DFT results

Within r2SCAN+rVV10, monoclinic Li$_3$CeTh$_2$Te$_6$ (space group C2/m) is found to have a zz component of the Th electric-field-gradient tensor in its principal axis system of -2.83 ×10²¹ V/m², a Th-site field-gradient asymmetry parameter of 0.08, a magnitude of the Th quadrupole coupling constant of 213 MHz and a highest-frequency Th NQR line of 63.8 MHz.
rhombohedral SrEu$_2$V$_2$O$_8$ (space group R$\bar{3}$m) was studied in r²SCAN, where its E(VB) − E(VB−1) in the spin channel of the valence-band maximum equals 0.00 eV.
orthorhombic Y$_6$Rh$_2$Sn (space group Immm) was studied in r²SCAN, where its Sn 5p orbital occupancy per atom equals 3.2 and its Sn 5p-band center vs. E$_F$ (occupied states) equals -2.42 eV.
Within r2SCAN+U, orthorhombic BaGd$_2$CrO$_5$ (space group Immm) is found to have an enthalpy of formation of -3.1 eV/atom.
orthorhombic Sc$_2$FeGe$_2$ (space group Pbam) was studied in r²SCAN, where its DOS at the Fermi level equals 0.45 per eV per atom.
C6H13Cl2NO (space group P-1) was studied in r2SCAN+rVV10, where its m$_e$* (DOS) equals 3.9 m₀, its effective density of states at the conduction band edge at 300 K equals 1.9e+20 per cm³, its splitting between the lowest and second-lowest conduction bands equals 0.17 eV, its effective mass (holes) equals 2.9 m₀, its valence-band density-of-states effective mass equals 6.3 m₀ and its N$_v$ at 300 K equals 4e+20 per cm³.
Within r2SCAN+U+rVV10, RbCoCl3 (space group P63/mmc) is found to have a ∂E$_g$/∂p of -65.9 meV/GPa, a calculated hydrostatic deformation potential of the gap (dE_g/dlnV) of 1.57 eV, a calculated volume deformation potential of the minimum direct band gap of 1.57 eV, a fractional change in magnetic moment per fractional change in volume of 0.05 and a modulus of hydrostatic compression of 23.8 GPa.
orthorhombic WNi$_2$Si$_3$ (space group Pmc2$_1$) was studied in r²SCAN, where its enthalpy of formation equals -0.4 eV/atom.
orthorhombic Hf$_2$Co$_2$Al (space group Immm) was studied in r²SCAN, where its absorption cross section per unit volume of a small sphere in water from 400 to 700 nm equals 14 μm²/μm³ and its absorption cross section per unit volume of a small sphere in water from 700 to 1350 nm equals 4.8 μm²/μm³.
Within r2SCAN+rVV10 shifted to the HSE06 gap, MoNF3 (space group P-1) is found to have a direct absorption edge (α = 1 μm⁻¹) of 4.18 eV, a calculated absorption onset relative to the band gap of 0.42 eV, a direct absorption edge (α = 10 μm⁻¹) of 4.22 eV, a direct-transition absorption coefficient α(589 nm) of 0.00 per μm and an ideal solar conversion efficiency of a 0.5 micron thick PV cell without phonon-assisted absorption of 0.1 %.
La2CoRhSi4 (space group Amm2) was studied in r²SCAN, where its La 5d contribution to N(E$_F$) in states per eV per La atom equals 0.67, its La 4f contribution to N(E$_F$) in states per eV per La atom equals 0.082, its Co 3d contribution to N(E$_F$) in states per eV per Co atom equals 0.61, its Rh 4d contribution to N(E$_F$) in states per eV per Rh atom equals 0.43 and its Si 3p contribution to N(E$_F$) in states per eV per Si atom equals 0.23.
trigonal PbNbVO$_6$ (space group P3) was studied in r²SCAN, where its energy above the convex hull equals 41 meV/atom, its cohesive energy equals 5.87 eV/atom, its mass density equals 6.00 g/cm3 and its ΔE$_f$ with SOC equals -2.388 eV/atom.
Mg3Pd2Al (space group Fd-3m) was studied in r²SCAN, where its magnitude of the Pd quadrupole coupling constant equals 102 MHz, its highest-frequency Pd NQR line equals 30.7 MHz, its zz component of the Al electric-field-gradient tensor in its principal axis system equals -1.71 ×10²¹ V/m², its Al-site field-gradient asymmetry parameter equals 0.00, its magnitude of the Al quadrupole coupling constant equals 6.04 MHz and its highest-frequency Al NQR line equals 1.81 MHz.
orthorhombic Ca$_2$InGa$_2$ (space group Cmmm) was studied in r²SCAN, where its ε$_2$ at 0.5 eV excluding the intraband (Drude) term equals 36, its ε$_2$ at 0.75 eV excluding the intraband (Drude) term equals 16, its ε$_2$ at 1 eV excluding the intraband (Drude) term equals 15, its ε$_2$ at 1.25 eV excluding the intraband (Drude) term equals 18, its ε$_2$ at 1.5 eV excluding the intraband (Drude) term equals 17 and its ε$_2$ at 2 eV excluding the intraband (Drude) term equals 19.
Within r²SCAN, orthorhombic Pd$_5$AuSn$_4$ (space group Immm) is found to have an enthalpy of formation of -0.4 eV/atom.
Within r²SCAN, the 99Ru Mössbauer resonance in tetragonal Ru$_2$TaSn (space group I4/mmm) is found to have a ruthenium isomer shift referenced to metallic ruthenium of -0.48 mm/s, a Ru quadrupole coupling constant of -0.02 mm/s, a zz component of the Ru electric-field-gradient tensor in its principal axis system of -0.32 ×10²¹ V/m² and a Ru-site field-gradient asymmetry parameter of 0.00.
monoclinic Ta$_7$Mo (space group C2/m) was studied in r²SCAN, where its elastic stiffness C44 equals 64.5 GPa, its elastic stiffness C55 equals 73.2 GPa, its elastic stiffness C66 equals 67.7 GPa, its elastic stiffness C15 equals 3.0 GPa, its elastic stiffness C25 equals 0.4 GPa and its elastic stiffness C35 equals -0.2 GPa.
Within r2SCAN+rVV10, orthorhombic C$_{12}$H$_8$Br$_2$CoN$_4$ (space group Pnnm) is found to have a H 1s orbital occupancy per atom of 0.6, a band center ε_1s − E$_{VBM}$ of occupied H states of -6.61 eV, a Br 4p orbital occupancy per atom of 5.6 and a band center ε_4p − E$_{VBM}$ of occupied Br states of -2.03 eV.
Hf3NiPd3As4 (space group Pm) was studied in r²SCAN, where its ρλ product along the least favorable axis equals 347 ×10⁻¹⁶ Ω m².
Within HSE, orthorhombic sulphur (space group Fddd) is found to have a calculated smallest valence-to-conduction band separation at the same k-point of 2.62 eV and a calculated SOC-corrected band gap of 2.58 eV. When S (orthorhombic, Fddd) is measured, the band gap is 2.6 eV.
Within r²SCAN, tetragonal CaCoIrGe$_2$ (space group I$\bar{4}$m2) is found to have a volume of 17 Å^3/atom.
Within r2SCAN+rVV10, C12H18O4 (space group Cc) is found to have a m$_h$* (17° from c*) of 50 m₀.
Within r²SCAN, tetragonal BaMg$_2$AgGe (space group I4mm) is found to have a K$_0$ of 45 GPa.
Within r2SCAN+rVV10, monoclinic Ba$_3$In$_2$As$_4$ (space group C2/m) is found to have a first-neighbor distance r(In–As) of 2.58 Å and a first-neighbor distance r(Ba–As) of 3.21 Å.
Within r2SCAN+rVV10, monoclinic La$_4$RhPS$_2$ (space group P2/m) is found to have a DOS at the Fermi level of 0.76 per eV per atom.
Within r²SCAN, hexagonal Li$_2$CuP (space group P6$_3$/mmc) is found to have an ε$_2$ at 3 eV excluding the intraband (Drude) term of 9.9 and an ε$_2$ at 5 eV excluding the intraband (Drude) term of 9.1.
tetragonal Mg$_6$ZnVO$_8$ (space group P4/mmm) was studied in r2SCAN+U, where its first-neighbor distance r(Zn–O) equals 2.09 Å, its first-neighbor distance r(Mg–O) equals 2.11 Å and its first-neighbor distance r(V–O) equals 2.12 Å.
tetragonal TiCuGeSi (space group P4/nmm) was studied in r²SCAN, where its ε$_2$ at 3 eV excluding the intraband (Drude) term equals 16 and its ε$_2$ at 5 eV excluding the intraband (Drude) term equals 13.
tetragonal Fe$_3$Au$_2$ (space group I4/mmm) was studied in r²SCAN, where its ε$_2$ at 3 eV excluding the intraband (Drude) term equals 12 and its ε$_2$ at 5 eV excluding the intraband (Drude) term equals 6.8.
monoclinic Mg$_2$AlGe (space group P2$_1$/m) was studied in r²SCAN, where its mean Bader effective charge Q$_B$ of Mg equals 1.53 e, its mean Bader effective charge Q$_B$ of Al equals -0.36 e and its mean Bader effective charge Q$_B$ of Ge equals -2.70 e.
Within r²SCAN, TbNi4Si (space group Cmmm) is found to have a volume of 13 Å^3/atom.
Within r²SCAN, tetragonal TaFe$_9$Al$_2$ (space group P4/mmm) is found to have a ρλ product along the least favorable axis of 31.9 ×10⁻¹⁶ Ω m² and a current spin polarisation P of 14 %.